We ran optB86b-vdW on TaSi$_{2}$ (#62) (remark: doubtful: it includes the strain energy of another functional's geometry) and found that its ΔE$_{f}$ is -0.36 eV/atom. When TaSi2 (P6222) is measured, the formation enthalpy is -28 kcal/mol, or -0.405 eV/atom (approximate value). We ran HSE06 on V10PtRh (Pmmm) (1 + 1 superlattice) and found that its volume per atom is 13.1 Å³ per atom.